First-principles data

crystal & symmetry & system & method & remark & result \\
\hline
bare W(110) & - & reaction C6H6N* + NH3 → aniline + NH2* at a full inhibitor layer of aniline (bound by aniline → C6H6N* + ½ H2; 2.0 per nm²), 1.48 nm² cell, gas at 10 Pa & transition-state theory on rev-vdW-DF2//r2SCAN+rVV10 & r2SCAN+rVV10 missed its lab check on layers' densities and losses; a higher saddle may lie on the way; the reference surface relaxed to a lower form & base-10 logarithm of the per-site net rate in s⁻¹ at 150 °C, assuming no competing reactions -12.2; base-10 logarithm of the per-site net rate in s⁻¹ at 250 °C, assuming no competing reactions -8.5; base-10 logarithm of the per-site net rate in s⁻¹ at 350 °C, assuming no competing reactions -6.0; base-10 logarithm of the per-site net rate in s⁻¹ at 450 °C, assuming no competing reactions -4.3 \\
one Ne atom on free-standing monolayer h-BN with a ten-atom hole (two fused rings) whose 8 rim atoms each carry one H & - & the relaxed defect's two sides differ, and one is called the upper & transition-state theory on rev-vdW-DF2 on r2SCAN+rVV10 geometries & not checked against measurements; rough, by a factor of ten or more; no tunnelling & log10 of the crossing frequency in s⁻¹ through a single pore from the gas at 1 bar, 25 °C 5.7; log10 of the crossing frequency in s⁻¹ through a single pore from the gas at 1 bar, 400 °C 6.3 \\
S at a Si site of the [001] Σ5 (310) symmetric tilt grain boundary in C1 (CaF2-type) NiSi$_2$ & - & substituting on the most compressed Si site, one solute atom per 0.92 nm² & r²SCAN & not checked against measurements & segregation energy relative to a substitutional site in bulk NiSi$_2$ (negative = favorable segregation) 0.01 eV \\
the reaction SiO* → O* + Si* on Si-terminated tetragonal WSi2(112) & - & - & harmonic transition-state theory on rev-vdW-DF2 & this method missed its lab check on barriers; the surface itself rearranges & log10(k$_{rev}$/s⁻¹) at 300 °C, per site at unit coverages 9.6 \\
(0001) face of graphite & - & one impact of a neutral 30 eV Ar atom, incident along the normal, aimed at a point 0.1 Å from the middle of the widest gap between the top atoms, on a line that passes 1.32 Å from C at the top and 1.36 Å from C at the top, slab at 0 K, at the moment of the greatest force on the projectile & PBEsol on r2SCAN geometries & not checked against measurements; one trajectory, not a mean & potential energy change ΔE$_{pot}$ from the resting slab and far-off projectile 15.41 eV \\
single Au adatom on a (1×1) Au monolayer on Ru(0001) & - & - & PBEsol & not checked against measurements; the added element's arrangement is assumed & adatom migration barrier for hopping in the most favorable direction 0.095 eV \\
α-Al2O3 & R-3c & interstitial Fe, charge +2, no free-carrier scattering, 1e20 defects/cm³ & HSE06 (partly with r2SCAN force constants) + T-matrix and Boltzmann transport & the same calculation in r2SCAN missed its lab check on dopants that give free carriers; the defect's scattering is probably a little low & average phonon-defect scattering rate at 2 THz due to force-constant changes only 0.83 ns⁻¹; average phonon-defect scattering rate at 3 THz due to force-constant changes only 4.3 ns⁻¹; average phonon-defect scattering rate at 4 THz due to force-constant changes only 14 ns⁻¹; average phonon-defect scattering rate at 6 THz due to force-constant changes only 100 ns⁻¹; average phonon-defect scattering rate at 8 THz due to force-constant changes only 170 ns⁻¹; average phonon-defect scattering rate at 12 THz due to force-constant changes only 190 ns⁻¹ \\
amorphous SiO2 with 4.1 OH per nm² & - & TiCl4 adsorbed on a full inhibitor layer of acetic acid (bound by AcOH + OH* → C2H3O2* + H2O; 3.4 per nm²), 1.45 nm² cell & rev-vdW-DF2//r2SCAN+rVV10 & not checked against measurements; one patch of a glass that a learned potential made; the slab has a lower form & molecular E$_{ads}$, negative for exothermic adsorption -0.66 eV \\
IrLaSi$_3$ & I4mm & r2SCAN structure & r2SCAN + spin-orbit coupling + Boltzmann transport with a constant mean free path & the same calculation in r2SCAN missed its lab check & normal Hall coefficient at 295 K (low field along a, negative for n-type conduction) 0.436 ×10⁻¹⁰ m³/C; ordinary part of the weak-field Hall coefficient at 295 K for H//c (R$_H$ < 0 if electron-like) 1.72 ×10⁻¹⁰ m³/C; ordinary Hall effect (OHE) coefficient averaged over orientations at 295 K (weak field, negative for electrons) 0.865 ×10⁻¹⁰ m³/C \\
baddeleyite-type HfO$_2$ & - & substitutional Co on the Hf site (Co$_{\mathrm{Hf}}$), net spin 3 μB at charge +2 and 2 μB at charge +1, in a metastable form at charge +1 & HISS & the same atoms are lower as another defect; the spin is unsure; a lower electronic state was found; such values missed their lab check & luminescence band width at 0 K for capture of an electron by the defect with charge +2 0.48 eV \\
isolated neutral P–Fe diatomic system & - & lowest electronic state found & scalar-relativistic r2SCAN & - & energy of the next electron configuration found above the lowest at 0.5 Å separation 0.13 eV; energy of the next electron configuration found above the lowest at 0.6 Å separation 0.90 eV; energy of the next electron configuration found above the lowest at 0.8 Å separation 0.77 eV; energy of the next electron configuration found above the lowest at 0.9 Å separation 0.73 eV; energy of the next electron configuration found above the lowest at 1 Å separation 0.69 eV; energy of the next electron configuration found above the lowest at 1.1 Å separation 0.09 eV \\
NiAl & Pm-3m & dissolved Au, rich limits set by the pure elements or spontaneous vacancies, ignoring other compounds & r²SCAN & this method missed its lab check; this route is in doubt & equilibrium activation energy for diffusion by the Ni vacancy mechanism, relative to its most stable site (Ni-rich limit) 4.73 eV; activation energy for Ni-vacancy-mediated diffusion at equilibrium under Al-rich conditions, referenced to the most stable site 2.67 eV \\
gas-phase dissociative ionization e⁻ + MoCl4(PMe3) → MoCl4 + PMe3⁺ + 2 e⁻ & - & - & ωB97M-V//ωB97X-D3(BJ) & not checked against measurements & 0 K thermochemical threshold energy 9.23 eV \\
silicon dangling bond back-bonded to three silicon atoms near the interface of Si$_2$N$_2$O with Si(001) & - & 1.0 Å into the Si from interface 2, total charge +1, reaction: Si-H + H in a bond of the channel → bare Si + H2 & r²SCAN & one path at one site in one model; the H2 is bound to the site; the reactants have a lower arrangement; the same calculation in HSE06 missed its lab check & activation energy of the forward reaction 0.76 eV; reaction energy 0.52 eV \\
gaseous ScCl2I & - & name: dichloroiodoscandium & PBE0-D3(BJ)//ωB97X-D3(BJ) & not checked against measurements; probably a little low, as the bonds to iodine come out too short & vertical electron affinity (VEA) 1.75 eV; VDE of the anion 2.24 eV \\
antiparallel bilayer of H-MoTe2 in AbA CbC stacking & - & sites lettered from the bottom, anions in capitals & LDA & not checked against measurements & vacuum-aligned VBM (upper-side vacuum) -5.138 eV; CBM vs. vacuum (top surface) -4.053 eV \\